Simulation summary

Crystal  System  Theory  Remark  O 1s core ionization energy (relative to the vacuum level of the surface with no adsorbate, calibrated using one experimental peak) [eV]  O 1s binding energy shift relative to the substrate peak [eV]
amorphous HfO2 with 6.7 OH groups/nm²  surface O atom (bonded to Hf, and to Hf of the adsorbate; 0.3 Å below the adsorbate-free surface's top heavy atom) beside the adsorbed product of the step O-H* + O-HfCl3* → (O)2HfCl2* + HCl (earlier: HfCl4 binds at O-H and loses Cl as HCl), surface coverage 0.84 nm⁻²  HSE06 ΔSCF on r²SCAN+rVV10 geometries  its lab check passed, but had no case like this; one small patch, and a learned potential made the glass; the product may have lower forms  534.12  -0.23